First-principles data

* monoclinic Cu₃O₄ [P2₁/c, #14]: r²SCAN+U average volume per atom 10 Å3/atom